thermal ALD of Ru on Ru(10-11) from Ru(acac)2(CO)2, then O2, doses: 10 Pa for 2 s then 100 Pa for 10 s, with 5 s purges, acac: acetylacetonate; a mean-field microkinetic model on r²SCAN+rVV10//rev-vdW-DF2 (worse than guessing on published processes) (remark: this model missed its lab check; the precursor already loosens a ligand as it lands; the model has no sink for the precursor's carbon, so any that stays limits growth; saturation is unsure, as dense layers rebuild the surface; self-limited growth); net Ru growth per cycle (200 °C): 1.8 atoms/nm²; net Ru growth per cycle (300 °C): 2.8 atoms/nm²; net Ru growth per cycle (400 °C): 3.6 atoms/nm²